Simulation summary

Crystal & Symmetry & Functional & Highest long-lived on-site d-electron moment in the paramagnetic (PM) phase [μ_B] & Largest instantaneous d-shell magnetic moment [μ_B] \\
\hline
tetragonal HfO$_6$Pb$_2$Ru & I4/m & PBEsol+DMFT & 1.664 & 2.024 \\
tetragonal Ge$_4$HfNi$_2$Ti & P4mm & PBEsol+DMFT & 0.163 & 1.625 \\